Calculated properties

Crystal, Symmetry, Case, Method, Remark, Electron affinity (EA) [eV]
Ge₉C, -, "slab model of the (010) surface, ~8 Å thick, outermost Ge replaced by Si", MS-PBEl, -, 4.60
Al₂S₃, C2/m, "(100) facet, 22.3 Å thick", HSE06, -, 4.19
BeCd3S2Te2, R3m, "(11-20) surface, 8.4 Å film", HSE12, -, 3.57
HfSn2S3Se3, R3, "sheet, 2 layers", r2SCAN+D3(BJ), doubtful, 5.59
WMoS₃Se, Pmn2₁, "2D form, 3-layer", rVV10, doubtful, 5.14
MgZn₂S₃, Cmc2₁, "(100) facet, 17.4 Å thick", r2SCAN, -, 3.33
CsO3, P21/c, "(001) surface, 7.7 Å film", rVV10, "doubtful: the cells may differ in a second way, such as a distortion that only some of them made, so their differences needn't come from the stated change", 3.47
Rb₂PdH₄, I4/mmm, "(100) facet, 9.0 Å thick", HSE06, -, 1.74
KAuCdS2, P2/c, "(010) surface, 21.4 Å film", PBEsol, -, 2.93
Cs₃Rb₂AuBi₂, R3̄m, "(101̄0) facet, 5.5 Å thick", r2SCAN+D4, -, 1.66
BiF2Cl, -, "(001) film, about 14 Å thick (on the ordered crystal's own axes), with Br for the outermost F", HSE06, -, 4.36
CdAt₂, -, 2D form, TPSS, -, 3.73
Cs₂IrOCl₅, Cmcm, "(001) facet, 4.3 Å thick", HISS, -, 4.39
PbSnTe₂, R3̄m, "(112̄0) facet, 11.2 Å thick", MVS, -, 4.18
Ta2W2O11, R-3m, "sheet, 2 layers", HSE06+D3(BJ), -, 5.75
ZnPS₃, -, "substitutional Cd on the Zn site (CdZn) in a sheet, 1 of 6 replaced", HSE06, -, 3.18
MgZn2N2, P-3m1, "(10-11) surface, 12.8 Å film", PBEsol+D3, -, 3.29
Sr₂CoCuP₂, P6̄m2, "(112̄0) facet, 7.8 Å thick", HSE06, -, 2.25
CsAcSSe, R3m, "(112̄0) facet, 6.7 Å thick", r2SCAN, -, 1.60
WSTe, -, 2D form, PBEsol, doubtful, 4.46
YInI₆, -, "neutral vacant I site (VI) in a sheet, 32 atoms per supercell", r2SCAN, -, 4.76
K₂Pb₂AsSb, P3m1, "(112̄0) facet, 8.8 Å thick", PBEsol, -, 2.27
Ag₂Cr₂TiSe₆, P3̄1m, "(101̄0) facet, 10.8 Å thick", HSEsol, doubtful: this k-mesh is coarse for a metal, 4.93
SrGaBi, Pnma, "(100) facet, 12.5 Å thick", PBEsol, -, 3.91
In3GaSe3S, -, sheet, WC, doubtful, 4.37
CsThS₂F, P2₁/m, "(010) facet, 8.4 Å thick", HSE12, -, 1.67
SrCuInSe₃, P2₁/m, "(010) facet, 8.1 Å thick", PBEsol+D3(BJ), -, 3.81
Ga₂Al₃N₅, C2/m, "(100) facet, 9.8 Å thick", TASK, -, 1.30
GaAlNSb, Cc, "(010) surface, 3.7 Å film", r2SCAN, -, 3.52
LaAgSeTe, R3̄m, "(112̄0) facet, 9.5 Å thick", LDA, -, 3.39
CsLaSTe, R3m, "(112̄0) facet, 11.2 Å thick", HSE06, -, 1.98
KO₃Br, R3m, "(112̄0) facet, 5.9 Å thick", LDA, -, 2.92